Calculated properties

[r2SCAN meta-GGA] Cs4BaSr3As4O12 (space group P1): bulk modulus = 18 GPa